Calculations on PtTeSe₄ (P1̄) with AK13 yield a calculated energy gap of 0.50 eV. With HISS, we obtain for ordered Sr₀.₅Ca₁.₅Zn (P4mm) a calculated energy gap of 0.00 eV.